HSE06 run on InGa3Al4Sb7As [#1] finished: calculated band gap Eg = 0.78 eV
r2SCAN run on Y3Pt2Au3 [P31m], Gd substituting for Y, 1 in 9 finished: substitution energy = 0.20 eV
MS-PBEl run on NbW3S3Se5 [Pm], neutral S vacancy (site 2 of 3), 24-atom cell, from the pure elements (remark: doubtful: it includes the strain energy of another functional's geometry) finished: formation enthalpy = 3.26 eV
r2SCAN run on CaCu4In8 [#12], neutral antisite Cu on the In sublattice (10-fold site), 26 atoms per supercell, pure elements as reference finished: formation enthalpy = -0.38 eV
r2SCAN run on MnAl5(10-10) [#189], 16.2 Å slab finished: surface energy = 1.40 J m-2
PBEsol run on Mg3CdHgSeTe4 [#1] finished: bulk modulus K = 40 GPa
r2SCAN run on YMn4Al8 [#139], Fe on the Mn site, 25% Fe doping finished: lattice parameter a = 8.803 Å, c-axis lattice parameter = 5.137 Å, ΔV/V (per-atom volumes) = 6.527 %
HSE06 run on ZrNbSe4, Sb on the Zr site in a sheet, site fraction 1/6 finished: substitution energy = 3.57 eV
MS-PBEl run on CaMg5Y4 [#123], neutral antisite Y on the Mg sublattice (site 2 of 3), 40 atoms per supercell finished: D(E) averaged from about 0.4 eV below to about 0.4 eV above EF = 0.985 states/eV per atom
SOGGA run on Pd3In2Sb [#63] finished: D(E) averaged from about 0.4 eV below to about 0.4 eV above EF = 0.440 states/eV per atom
PBEsol run on Cs2RbScF6(110) [#225], 9.9 Å slab finished: EA = 1.66 eV
PBEsol run on CaAgAsO4 [I-4], (100) surface, 5.6 Å film finished: mean nearest-neighbour (NN) spacing = 1.842 Å, height difference between the highest and lowest nuclei in the film = 4.756 Å, shortest interatomic distance d_min = 1.688 Å
r2SCAN run on Sr2CoOsO6 [#87] finished: volume per atom = 12.1 Å³/atom
r2SCAN+rVV10 run on GeSi2 [#10], neutral Ge vacancy (site 1 of 2), 48 atoms per supercell finished: calculated HOMO-LUMO gap = 0.000 eV
PBEsol run on InGeI3 [#63], neutral In vacancy, 30 atoms per supercell, pure elements as reference finished: formation enthalpy = 0.99 eV
HISS run on MoTlOI4 [#5] (remark: not the ground state) finished: maximum atom-resolved spin moment = 0.532 μ_B
r2SCAN+SOC run on Y4Pd3Cu [Pmm2], neutral Pd-on-Cu antisite, 32-atom cell finished: D(E) averaged from about 0.4 eV below to about 0.4 eV above EF = 0.637 states/eV per atom
HSE06 run on K7RbPd4S4Se4 [P1] finished: calculated band gap Eg = 2.01 eV
OFR2 run on Sc2HfN3 [#164], P on the N site (next to 3 Hf and 3 Sc), site fraction 1/12 (remark: doubtful: it includes the strain energy of another functional's geometry) finished: substitution energy = 3.75 eV
LDA run on ScIrBi [#216] finished: lowest optical phonon frequency at Γ (imaginary shown as negative) = 128.1 1/cm
PBEsol run on SrPdAuSi2 [I-4m2], Ga substituting for Si, 1 in 10 finished: D(E) averaged from about 0.4 eV below to about 0.4 eV above EF = 0.446 states/eV per atom
PBEsol run on ScIn2CrS6 [R3], neutral Li interstitial, 40-atom cell finished: total spin magnetic moment of the cell = 11 μ_B, maximum atom-resolved spin moment = 2.522 μ_B
r2SCAN run on Ba3SbO6 [#148], neutral O self-interstitial, 30 atoms per supercell, pure elements as reference finished: formation enthalpy = -0.11 eV
MACE-MPA-0 (machine-learned potential) run on rhombohedral Mn5Al8, Cr on the Al site (next to 9 Al and 3 Mn), site fraction 1/16 finished: substitution energy = -0.65 eV